DFT results

NaFeCr2O8 (C2/m) was studied in r2SCAN+U, where its Fe 3d orbital occupancy per atom equals 5.6, its mean energy of the filled iron 3d states measured from the valence band edge equals -5.69 eV, its Cr 3d orbital occupancy per atom equals 3.9, its mean energy of the filled chromium 3d states measured from the valence band edge equals -3.80 eV, its O 2p orbital occupancy per atom equals 4.7 and its mean energy of the filled oxygen 2p states measured from the valence band edge equals -2.36 eV.
Within r2SCAN+rVV10, tetragonal Ag1 Au1 Cl6 Rb2 (I4/mmm) is found to have a Cl 3p orbital occupancy per atom of 5.5 and a mean energy of the filled chlorine 3p states measured from the valence band edge of -2.87 eV.